With PBEsol on HSE06 geometries, we obtain for a pair made of yttrium on the hafnium site and yttrium on the hafnium site (YHf–YHf) in o-hafnia [Pca2$_1$] (charge state -1, total spin 1/2, approximate point group C1) (remark: this charge is never the stable one; the electron may be partly the host's own) a net spin on all the Hf atoms of -0.03 electrons, a net spin on all the O atoms of 1.03 electrons and a net spin on all the Y atoms of 0.00 electrons. With r²SCAN+rVV10, we obtain for Ru substituting for Al at the coincidence interface of NiAl(110) with two sheets of graphene (one solute atom per 1.04 nm², matched at 9:20 surface cells, rotated by 30°, graphene strained by 0.8% and -1.2%) (remark: not checked against measurements; an idealized interface, with no sites tried inside the graphene) a free-surface segregation energy from a substitutional site in bulk NiAl (negative if bound) (solute on the NiAl fracture surface) of -0.02 eV. Calculations on the reaction Rh(C2H4)2(acac)* → Rh(C2H4)(acac)* + C2H4* on Rh(211) precovered with 4.5 Si per nm² (1.78 nm² cell, acac: acetylacetonate) with optB88-vdW//rev-vdW-DF2 (remark: the same calculation in rev-vdW-DF2 missed its lab check on clean surfaces' barriers; it binds differently on the clean surface) yield an energy of the transition state less that on the clean surface, both relative to the gas of 0.38 eV. Calculations on B on Si's site next to Ti on Hf's site in HfSiO4 [I41/amd] (charge -1, C2v symmetry, local vibrational mode: the 3rd highest of 4, in a phonon gap) with PBEsol at r²SCAN's lattice (remark: its lab check passed, but had no case like this) yield a harmonic wavenumber of 776 cm-1. Calculations on polar orthorhombic (Pca21) ZrO2 with Ti on 12.5% of the cation sites ((111) film at -2% biaxial strain, one quasi-random Zr28Ti4O64 cell, uniform polarization reversal through the tetragonal structure) with HSE06 on r²SCAN+rVV10 geometries (remark: not checked against measurements; the tetragonal structure is distorted) yield a switching barrier of 14.0 meV per formula unit. With DFT-HSE06, we obtain for near-interfacial O_i defect in an a-SiO$_2$/a-InGaZnO$_4$ stack (located 4.7 Å from interface 1 within a-InGaZnO$_4$, at q = +2 bonded to 1 Ga + 1 In + 1 O, at q = -2 bonded to 2 Ga + 2 In) (remark: one site in one model; the glass itself may hold the carrier; includes a wider rearrangement of the stack; the defect moves or rebonds away from this site; not converged with the cell's size; this method missed its lab check; includes rebonding) a mass-weighted displacement ΔQ between the charge states (0/-2) of 22.5 amu^½ Å. With RPBE ΔSCF on r²SCAN+rVV10 geometries, we obtain for a surface Ta atom (bonded to 10 Ta, and to C of the adsorbate; 0.1 Å above the adsorbate-free surface's top heavy atom; one of 3 alike) beside reacted InMe3 (split into CH3In (on Ta) and 2 × CH3 (on Ta)) on Ta(110) (clean surface) (surface coverage 0.81 nm⁻²) (remark: its lab check passed, but had no case like this; other products may be lower) a core-level Ta 4f7/2 binding energy (from the Fermi level, calibrated to one measured line) of 21.98 eV and a core-level Ta 4f7/2 binding-energy shift (relative to the substrate's own line) of 0.41 eV. With optB88-vdW on rev-vdW-DF2 geometries, we obtain for an ordered monolayer of the carboxylic acid C11H5F17O2 (R-COOH → RCOO* + ½ H2, R = 1H,1H,2H,2H-perfluorodecyl) on bare Ir(111) (3.14 molecules per nm², 2 per cell) (remark: this kind of calculation missed its lab check; such changes were mostly too negative; noisy by about 0.05 eV) a change in work function on coating of 0.09 eV. Calculations on a Zn atom (bonded to 4 O; 3.70 Å from the defect) at an O vacancy with one H 2.7 Å away (charge -1; as H on metal; the missing O was bonded to 1 In and 3 Zn; the metals nearest to the vacant site are Zn at 1.6 Å, Zn at 1.8 Å, In at 2.0 Å, Zn at 2.2 Å and Zn at 3.1 Å) in a-In–Ga–Zn–O with cation ratio In:Ga:Zn = 5:1:6 with DFT-r2SCAN (remark: such values missed their lab check; a learned potential made the glass; it may ionize in a larger cell; metals trap two of the electrons, and in HSE06 such forms are almost never as stable as charge +1; the sign means little, as η is near 1) yield a quadrupole coupling C_Q of ⁶⁷Zn of -18.4 MHz and a field-gradient asymmetry η of 0.92. Calculations on the reaction Ti-O + CH3OH → Ti-OCH3 + H-O of one molecule with one Ti-O bond in amorphous TiO2 (at one 1.84 Å bond picked for a low transition state, with the attacked Ti bonded to 6 O, and the leaving O to 2 Ti at an angle of 101° to the bond) with r²SCAN on r²SCAN+rVV10 geometries (remark: barely checked against measurements; a learned potential made the glass; other bonds change too; probably about 0.2 eV too low, to judge by coupled cluster on molecules; the search is unsure in glasses with a metal; includes a lasting rearrangement of the glass) yield a transition-state energy (relative to the free gas and the empty glass) of 0.73 eV. Calculations on an O vacancy with added Cl near the interface of SiO2 on Si0.75Ge0.25(001) strained to Si (0.3 Å into the Si0.75Ge0.25 from interface 1) with HISS (remark: one site in one model; shallow levels aren't counted) yield a stable charge with the Fermi level at the VBM of Si0.75Ge0.25 of 1 e and a stable charge with the Fermi level at the CBM of Si0.75Ge0.25 of -1 e. Calculations on gaseous CdF2 (name: cadmium difluoride) with r²SCAN-D4//ωB97X-D3(BJ) (remark: not checked against measurements; this method's vertical and adiabatic electronic energies are in an impossible order, so at least one is poor) yield an adiabatic ionization energy of 12.61 eV. Calculations on Mg-doped wurtzite BeO with Mg on 16.7% of cation sites (stress-free, single Be$_{40}$Mg$_8$O$_{48}$ special quasirandom structure, collective polarization reversal through the hexagonal-BN-like intermediate) with DFT (LDA) (remark: the same calculation in r2SCAN+rVV10 missed its lab check; real films switch at far lower fields) yield an intrinsic coercive field from the path's steepest slope (forward) of 42.8 MV/cm and an intrinsic coercive field from the path's steepest slope (backward) of 42.5 MV/cm. Calculations on an O atom (bonded to 4 Zn at 1.94 to 2.06 Å) in amorphous indium-zinc oxide (1:5 In:Zn) (melt-quench model no. 5, without defects) with LAK on r²SCAN geometries (remark: such values missed their lab check; a learned potential made the glass) yield a quadrupole coupling C_Q of ¹⁷O of -3.04 MHz. With r²SCAN+rVV10//rev-vdW-DF2, we obtain for the reaction RuCl2(CO)3* → RuCl2(CO)2* + CO* on Ru(0001) precovered with 3.9 CH3 per nm² (1.02 nm² cell) (remark: the same calculation in rev-vdW-DF2 missed its lab check on clean surfaces' barriers; it may split as it lands) an activation barrier from the adsorbed reactant of 0.20 eV. Calculations on a pair made of phosphorus on the nitrogen site and manganese on the gallium site (PN–MnGa) in wurtzite gallium nitride (minimum-energy configuration at every charge state) with DFT-HSE06 (remark: not checked against measurements) yield a transition level above the valence band top at a hydrostatic volume change of -1.5% (+2/+1) of 0.491 eV, a transition level above the valence band top at a hydrostatic volume change of +1.5% (+2/+1) of 0.487 eV, a transition level above the valence band top at -2% biaxial strain in the (001) plane (+2/+1) of 0.531 eV, a transition level above the valence band top at +2% biaxial strain in the (001) plane (+2/+1) of 0.319 eV, a transition level above the valence band top at -1% strain under uniaxial stress along [100] in the most favourable orientation (+2/+1) of 0.418 eV and a transition level above the valence band top at +1% strain under uniaxial stress along [100] in the most favourable orientation (+2/+1) of 0.400 eV. With G0W0@ωB97X-D3(BJ)//ωB97X-D3(BJ), we obtain for gaseous NiCl2(NMe3) (name: dichloro(trimethylamine)nickel) (remark: not checked against measurements) a binding energy of occupied level 31 (counted from the highest, with levels of like energy grouped) of 24.0 eV and a binding energy of occupied level 32 (counted from the highest, with levels of like energy grouped) of 30.1 eV. Calculations on the gas-phase protolysis Ru(Me-amd)2(CO)2 + HN(CH3)2 → Ru(N(CH3)2)(Me-amd)(CO)2 + HMe-amd (HMe-amd: N,N'-dimethylacetamidine, Me-amd: N,N'-dimethylacetamidinate) with PW6B95-D3(BJ)//ωB97X-D3(BJ) (ωB97X-V for some structures) (remark: the same calculation in ωB97M-V missed its lab check on transition metals' reaction enthalpies) yield a reaction enthalpy at 298 K of 109.2 kJ/mol. Calculations on a Zn atom (bonded to 4 O; 2.59 Å from the defect) at interstitial H (charge -1; as H on metal; nearest metals Ga at 1.7 Å, Zn at 1.9 Å, Zn at 2.6 Å, Ga at 3.1 Å and Ga at 3.3 Å) in a-In–Ga–Zn–O with cation ratio In:Ga:Zn = 1:4:1 with DFT-r2SCAN (remark: not checked against measurements; a learned potential made the glass; usually not the lowest form at this charge; without the cell's charged background, about 0.2 eV higher per unit of positive charge; with the core hole its sign may differ) yield an initial-state Zn 1s binding-energy shift (relative to its element's mean in the defect-free film) of 0.28 eV and an initial-state Zn 1s binding-energy shift (relative to the same atom without the defect) of 0.34 eV. With DFT-PBEsol, we obtain for Ru substituting on the W site at the (211) twin interface in C11b-type WSi$_2$ (solute concentration at the boundary of 1 atom/0.85 nm²) (remark: not checked against measurements) a Rice-Wang change in the work of separation per solute atom (negative if embrittling) (solute at its most stable site on either fracture surface) of -1.14 eV. With r²SCAN with a full core hole, we obtain for an O atom (neighbours Ga at 1.79 Å (which has 4 O), Ga at 1.83 Å (4 O), Zn at 1.96 Å (4 O)) in amorphous gallium-zinc oxide (2:1 Ga:Zn) (no defects, quench #4, broadening = 1 eV, energy calibrated to expt. ZnO peak) (remark: such values missed their lab check; a learned potential made the glass) an onset of the O K-edge absorption (where the cross-section reaches 0.25 Mb) of 532.93 eV, a centroid of the O K-edge absorption (over 528 to 548 eV) of 538.89 eV, a peak energy of the O K-edge absorption (1st of 2 peaks) of 536.7 eV and a peak energy of the O K-edge absorption (2nd of 2 peaks) of 542.8 eV. Calculations on rs-ZnO with 12.5% Ga and 6.25% charge-compensating vacancies on the cation sites (fully relaxed Zn$_{39}$Ga$_6$O$_{48}$ supercell, one special quasi-random structure) with DFT-r2SCAN (remark: the same calculation in r2SCAN+rVV10 missed its lab check) yield an energy relative to the wurtzite phase of 120.4 meV per formula unit. With PBEsol ΔSCF on r²SCAN+rVV10 geometries, we obtain for an N atom (in a molecule with no bond to the surface; bonded to 2 C and Mo; one of 2 alike) of intact adsorbed Mo(NtBu)2(NMe2)2 on α-cristobalite SiO$_2$(101) slab terminated by 2.4 Me3SiO and 2.4 OH groups per nm² of surface (surface coverage 0.61 nm⁻²) (remark: not checked against measurements; one of several forms of this termination) a core-level N 1s binding-energy shift (relative to N bonded to 2 C and Mo in gaseous Mo(NtBu)2(NMe2)2) of -0.84 eV. With r²SCAN with HSE06 band edges, we obtain for a chromium interstitial defect (Cr$_\text{i}$) in ordered In$_{0.5}$Al$_{0.5}$P [P$\bar{4}$m2] (remark: a lower state may be missing; a charge may not be stable) a zero phonon line (electron capture at charge +2) of 1.99 eV, a relaxation energy (electron capture at charge +2) of 0.18 eV, a mean phonon energy (electron capture at charge +2) of 39 meV, a lower bound on the Huang Rhys factor (electron capture at charge +2) of 4.6, a classical barrier to nonradiative capture (electron capture at charge +2) of 4.57 eV and an emission width at 300 K (electron capture at charge +2) of 0.25 eV.